DFT (PBEsol) predicts that Heusler TiFe₂Sn (-1.6% biaxial strain in the (001) plane) has a lowest optical phonon at the zone centre (negative if imaginary) of 228.2 cm⁻¹. PET-MAD-S 1.6+D3(BJ) (machine-learned potential) predicts that AuAgBrI (space group P3m1) has a lowest optical phonon at the zone centre (negative if imaginary) of -48.52 cm⁻¹.